Computed values

Formula; Symmetry; Method; Volume [Å³/atom]
Ti2MoCu; P4/mmm; DFT-r2SCAN; 15.1
BiHgO2Cl; C2/c; r2SCAN+D4; 19.6